Simulation summary

At the RPBE level, the (100) surface of Nd3ZnN (Pm-3m) shows an adsorption energy of intact H2 (RPBE) of -0.10 eV.
At the RPBE level, intermetallic Ni4CuZn3(101) (I4/mmm) shows an adsorption energy of intact H2 (RPBE) of -0.19 eV.
At the RPBE level, the (111) facet of yttrium nickel boride YNiB4 (I4/mmm) shows an adsorption energy of intact H2 (RPBE) of -0.07 eV.
According to RPBE, the (121) facet of hafnium copper silicide Hf3Cu4Si4 (Immm) has an adsorption energy of intact H2 (RPBE) of -0.25 eV.
At the RPBE level, the (001) surface of TmMg7 (Cmcm) shows an adsorption energy of intact H2 (RPBE) of -0.07 eV.
According to RPBE, intermetallic Nb2Fe3Ir(10-10) (P63/mmc) has an adsorption energy of intact H2 (RPBE) of -0.18 eV.
At the RPBE level, the (130) facet of CaIrO3 (calcium iridate) (Cmcm) shows an adsorption energy of intact H2 (RPBE) of -0.32 eV.
At the RPBE level, the (001) facet of yttrium ruthenium silicide YRu2Si2 (I4/mmm) shows an adsorption energy of intact H2 (RPBE) of -0.08 eV.
At the RPBE level, the (101) facet of copper rhodium oxide CuRh2O4 (I41/amd) shows an adsorption energy of intact H2 (RPBE) of -0.65 eV.
According to RPBE, CaBe2Ge2-type LaNi2As2(112) has an adsorption energy of intact H2 (RPBE) of -0.10 eV.
According to RPBE, intermetallic Ti3Ni7(510) (C2/m) has an adsorption energy of intact H2 (RPBE) of -0.10 eV.
According to RPBE, intermetallic Er2Cu11Ga6(10-11) (R-3m) has an adsorption energy of intact H2 (RPBE) of -0.08 eV.
At the RPBE level, the (001) surface of Pd13Se2 (P-1) shows an adsorption energy of intact H2 (RPBE) of -0.20 eV.